{"compound": "MnIrBe2", "space_group": "Fm-3m, #225", "method": "r²SCAN", "energy to give off solid Mn [eV per Mn atom]": 0.31}
{"compound": "Mn2RhIr", "space_group": "P4/mmm, #123", "method": "r²SCAN", "energy to give off solid Mn [eV per Mn atom]": 0.78}